RPBE on r²SCAN geometries run on Ga atom occupying an Ti site in amorphous TiN, avg. over sites (remark: not checked against measurements; a learned potential made the glass; sites were chosen for an easy hop of the host's atom) finished: binding energy to a neighbouring Ti vacancy (positive if they attract) = 0.18 eV, barrier to hop into a neighbouring Ti vacancy = 0.28 eV, activation energy of the vacancy hop relative to Ti's own (barrier difference less binding) = -1.05 eV